Computed values

Task: estimate the LDA result for a nanosheet of HfZrVS6 in P312, No. 149 (number of layers: 1) (remark: doubtful: it includes the strain energy of another functional's geometry).
Answer: formation enthalpy -1.38 eV per atom

Task: estimate the MACE-MPA-0 (machine-learned potential) result for Sr3CaPd4P4 in Pmm2, No. 25.
Answer: formation enthalpy -1.01 eV per atom